| Crystal | Space group | System | Method | Remark | Result |
|---|---|---|---|---|---|
| reaction Mo(NH2)(Cp)* → MoCp(NH)* + H* on Mo/N-terminated β-Mo2N(001) | - | - | optB88-vdW//rev-vdW-DF2 | the same calculation in rev-vdW-DF2 missed its lab check | barrier height from the adsorbed reactant to the transition state 1.00 eV |
| Ge | Fd-3m | intrinsic SF on (111), n-type, carrier concentration 10×10²⁰ cm⁻³ | LDA on r²SCAN geometries | not checked against measurements | planar fault energy 55.0 mJ/m² |